Compound; Space group; Case; Theory; Remark; Result
tetragonal Zr2TaRh; P4/mmm, No. 123; point defect Sn_Ta, 1-in-8 replacement; BEEF-vdW; doubtful: it includes the strain energy of another functional's geometry; substitution energy -0.79 eV
orthorhombic ScAsTe(010) slab; Pnma, No. 62; d_slab = 7.8 Å; MS1; -; calculated band gap 0.49 eV